Calculated properties

Compound & Case & Functional & Remark & Result \\
\hline
ScF$_3$(100) (6-fold coordinated site) & ligand transfer F* + Hacac → acac* + HF, which hands acac to a top Sc atom (originally bonded to 6 F), 1.62 nm² surface cell & r²SCAN+rVV10 & not checked against measurements & ΔE$_{min}$ of the bound states found relative to the separated reactants -2.22 eV; reaction energy from the deepest bound state found to the separated products 1.35 eV \\
fluorinated β-Ga2O3(010), with 11.6 F per nm² & ligand transfer F* + AlCl(CH3)2 → Cl* + AlF(CH3)2, which hands Cl to a top Ga atom (originally bonded to 3 F and 2 O; already with 2 Cl in place of as many F), 1.37 nm² cell & RPBE//r²SCAN+rVV10 & not checked against measurements; the surface is metastable, as it has a lower form & ΔE$_{min}$ of the bound states found relative to the separated reactants -1.09 eV \\
GaF$_3$ in the amorphous phase & ligand transfer F* + TiCl4 → Cl* + TiFCl3, which hands Cl to a top Ga atom (originally bonded to 5 F), 1.39 nm² surface cell & r²SCAN+rVV10 & not checked against measurements; one site of one small amorphous model & ΔE$_{min}$ of the bound states found relative to the separated reactants -2.35 eV; reaction energy from the deepest bound state found to the separated products 1.78 eV \\